bare TiN(100) surface, reaction Ru(tmm)(CO)3 → Ru(tmm)(CO)2* + CO* (Ru(tmm)(CO)3 = tricarbonyl(trimethylenemethane)ruthenium) at a full inhibitor layer of p-toluidine (bound by toluidine → C7H8N* + ½ H2; 5.6 per nm²), less one molecule per cell,, in-plane cell area 1.78 nm²; r2SCAN+rVV10 (remark: not checked against measurements; from a constrained structure, not a true saddle; its electronic state is in doubt); ΔE‡ (from the adsorbed state) 4.67 eV
non-crystalline HfO$_{2}$ with an areal fluorine density of 6.7 atoms nm⁻², tricarbonyl(trimethylenemethane)ruthenium adsorbed on a full inhibitor layer of aniline (bound by aniline → aniline*; 3.3 per nm²), less one molecule per cell,, A = 1.19 nm², P = 10 Pa; transition-state theory on HSE06-D3(BJ)//r2SCAN+rVV10 (remark: not checked against measurements; one patch of a glass that a learned potential made; the slab has a lower form; with estimated vibrations); log10 θ$_{eq}$ of the intact molecule at 250 °C, neglecting reactions -6.9
OH-terminated amorphous SiO$_{2}$ (4.1 OH nm⁻²), reaction O-H* + RuCpEt(CO)2 → O-Ru(C5H5)(CO)2* + C2H6 (RuCpEt(CO)2 = dicarbonyl(cyclopentadienyl)(ethyl)ruthenium) at a full inhibitor layer of acetic acid (bound by AcOH + OH* → C2H3O2* + H2O; 3.4 per nm²), in-plane cell area 1.45 nm²; r2SCAN+rVV10 (remark: not checked against measurements; a spectator ligand has slipped on or left its metal; one patch of a glass that a learned potential made; the slab has a lower form); reaction energy to the adsorbed products, relative to the separated reactants 0.55 eV
clean (111) surface of copper, reaction HfCpCl3 → Hf(C5H5)Cl2* + Cl* (HfCpCl3 = trichloro(cyclopentadienyl)hafnium) at a full inhibitor layer of acetic acid (bound by AcOH → C2H3O2* + ½ H2; 6.7 per nm²), less one molecule per cell,, in-plane cell area 1.48 nm²; optB88-vdW//r2SCAN+rVV10 (remark: not checked against measurements; the inhibitors move aside, over an unknown barrier; the top may be a constrained point on the way into the layer); energy of the transition state with respect to the separated reactants -0.83 eV; shift of the transition-state energy by the inhibitor, inhibited less uninhibited surface, each at its best site -0.19 eV
bare W(110), tetrakis(dimethylamido)hafnium adsorbed on a full inhibitor layer of (dimethylamino)dimethyl(octyl)silane (bound by SiMe2(nOct)(NMe2) → SiC11H26N* + CH3*; 1.3 per nm²), 1.48 nm² cell; r2SCAN+rVV10 (remark: not checked against measurements); molecular adsorption energy (negative if bound) -0.75 eV
clean (110) surface of molybdenum, reaction C3H4F3S* → C3H4F3* + S* at a full inhibitor layer of CF3C2H4SH (bound by CF3C2H4SH → C3H4SF3* + ½ H2; 5.9 per nm²), in-plane cell area 1.54 nm²; r2SCAN+rVV10 (remark: this method missed its lab check on layers' densities and losses; the top and products are at different molecules of the layer); barrier height 0.74 eV
bare Ru(0001), reaction [C6H5O]* + Ru(tmm)(CO)3 → [C6H5O]Ru(tmm)(CO)2* + CO (Ru(tmm)(CO)3 = tricarbonyl(trimethylenemethane)ruthenium) at a full inhibitor layer of phenol (bound by phenol → C6H5O* + ½ H2; 2.5 per nm²), 1.57 nm² cell, gas at 10 Pa; transition-state theory on rev-vdW-DF2//r2SCAN+rVV10 (remark: not checked against measurements; with estimated vibrations); log10 of the net turnover frequency in s⁻¹ at 150 °C, neglecting competing reactions -16.7; log10 of the net turnover frequency in s⁻¹ at 250 °C, neglecting competing reactions -13.8; log10 of the net turnover frequency in s⁻¹ at 350 °C, neglecting competing reactions -11.7
Si(110) at 1 ML H coverage (one H on every top-layer Si), HfCl4 adsorbed, in-plane cell area 1.25 nm²; r2SCAN+rVV10; d$_{min}$(Hf_molecule–H_surface) 3.06 Å